Computed values

HSE03 predicts that FrRuF6 [R-3m] (remark: without LO-TO splitting) has a highest zone-center phonon of 667 cm-1.

DFT (PBEsol) predicts that TiRh4Pt [F-43m] has a density of states within about 0.2 eV of the Fermi level of 1.519 states/eV per atom, a shear modulus (Hill average) of 95.36 GPa, a Young's modulus (Hill average) of 253.2 GPa, an elastic constant C11 of 355.2 GPa, an elastic constant C12 of 189.5 GPa and an elastic constant C44 of 104.7 GPa.

hybrid DFT (HSE06) predicts that Zr2RuSi2 [Immm] (+0.5% uniaxial strain along [001]) has a calculated band gap of 0.00 eV.

SOGGA11 predicts that MgCdHg$_{2}$Se$_{4}$ [#121] has an electron effective mass of 0.14 m_e.

optB88-vdW predicts that Ba4Zn5Bi [C2/m] has a volume of 32.1 Å³/atom.

rVV10 predicts that antimony(III) oxide fluoride [#4] has a lattice constant c of 6.195 Å, a density of 5.350 g/cm³, a mean distance to the nearest neighbour of 2.062 Å and a mean distance from Sb to its 3 nearest neighbours of 2.078 Å.

DFT (r2SCAN) predicts that V4NiPd [Cmmm] has a volume of 12.9 Å³/atom.

DFT (r2SCAN) predicts that ZrTiFe$_{4}$ [#216] (remark: doubtful) has a density of states within about 0.2 eV of the Fermi level of 0.619 states/eV per atom, a spin polarisation near the Fermi level of -0.96 % and a largest spin moment on one atom of 2.522 μB.

SevenNet-l3i5 (machine-learned potential) predicts that ZnNi$_{2}$Ga [#123] (remark: doubtful: it relaxed to a cell whose proportions differ from the given one's by over 8%) has a shear modulus (Hill average) of 38.61 GPa, a Young's modulus (Hill average) of 106.5 GPa, an elastic constant C11 of 201.5 GPa, an elastic constant C12 of 107.8 GPa, an elastic constant C13 of 136.9 GPa and an elastic constant C33 of 160.1 GPa.

SevenNet-l3i5 (machine-learned potential) gives TaIrRhZn [#119] (remark: without LO-TO splitting) a highest zone-center phonon of 167 cm-1.

DFT (r2SCAN) gives Sr$_{2}$CaPbS$_{4}$ [#10] a calculated band gap of 2.66 eV.

mBEEF gives TiGeO$_{4}$ [#65] a formation energy of -2.58 eV/atom.

DFT (PBEsol) gives MgBe$_{2}$ZnSe$_{4}$ [#111] a volume of 20.3 Å³/atom.

TASK predicts that K$_{2}$HgSiSe$_{4}$ [#121] has a calculated smallest direct gap of 2.683 eV.

DFT (PBEsol) predicts that In4AuSb2As3 [Imm2] has a volume of 29.6 Å³/atom.

evGW0@r2SCAN gives orthorhombic perovskite potassium metaniobate a calculated smallest direct gap of 4.632 eV.

hybrid DFT (HSE06) gives CsRbH$_{2}$S$_{2}$ [#6] a shortest distance from H to its first shell of neighbours of 1.343 Å and a longest distance from H to its first shell of neighbours of 1.343 Å.

DFT (PBEsol) gives TaIr$_{2}$Cu [#139] a bulk modulus of 291 GPa.

EAM (force field) gives Ta$_{3}$Mo$_{2}$ [#166] a shear modulus (Hill average) of 87.35 GPa, a Young's modulus (Hill average) of 230.7 GPa, an elastic constant C11 of 339.0 GPa, an elastic constant C12 of 160.1 GPa, an elastic constant C13 of 145.9 GPa and an elastic constant C33 of 348.8 GPa.

PET-OMAD-S (machine-learned potential) gives Al1 Pd2 V1 [No. 123] (remark: without LO-TO splitting) a highest zone-center phonon of 325 cm-1.

AM05 predicts that Mn2InP2 [Cmmm] (remark: not the ground state; doubtful: it includes the strain energy of another functional's geometry) has a formation energy of -0.11 eV/atom.

hybrid DFT (HSE06) gives NaRbSeO$_{4}$ [#82] a volume of 22.2 Å³/atom.

PET-OMat-S (machine-learned potential) predicts that Sn$_{5}$Si$_{3}$ [#215] has a lowest optical phonon at the zone centre (negative if imaginary) of 52.78 cm⁻¹.

DFT (PBEsol) gives BaSr$_{3}$CaO$_{5}$ [#8] (remark: doubtful) an electron effective mass of 0.54 m_e.

hybrid DFT (HSE06) predicts that Mg$_{4}$BiSbAs$_{2}$O$_{12}$ [#38] has a calculated band gap of 4.47 eV.

hybrid DFT (HSE06) predicts that MgY$_{2}$Ir$_{2}$ [#71] (at a pressure of 1.5 GPa) has a lowest optical phonon at the zone centre (negative if imaginary) of 97.80 cm⁻¹.

DFT (r2SCAN) gives Zn$_{6}$MgS$_{6}$Se [#160] a density of 3.992 g/cm³, a mean distance to the nearest neighbour of 2.344 Å, a lattice constant a of 3.863 Å, a lattice constant c of 66.42 Å and a mean distance from the Mg site to its 4 nearest neighbours of 2.444 Å.

r2SCAN+D3(BJ) gives lithium gallium disulfide [#115] (lattice parameters set to LiInS$_{2}$ values) a calculated smallest direct gap of 1.947 eV. Measurements on unstrained LiGaS2 (Pna21) find a band gap of 4.15 eV.

DFT (r2SCAN) gives K$_{3}$NbS$_{4}$ [#217] a hole mass (harmonic mean over directions) of 1.331 m_e.

PET-OMat-S (machine-learned potential) gives InGa$_{5}$PBi$_{5}$ [#25] a shear modulus (Hill average) of 18.90 GPa, a Young's modulus (Hill average) of 48.39 GPa, a Poisson's ratio (Hill average) of 0.280, a longitudinal speed of sound in a polycrystal of 3.065 km/s, a transverse speed of sound in a polycrystal of 1.695 km/s and an elastic Debye temperature of 176.4 K.

WC gives MgCdSSe [#123] (remark: without LO-TO splitting) a highest zone-center phonon of 236 cm-1.

DFT (PBEsol) gives CaIr$_{2}$As$_{2}$ [#139] a lowest optical phonon at the zone centre (negative if imaginary) of 93.57 cm⁻¹.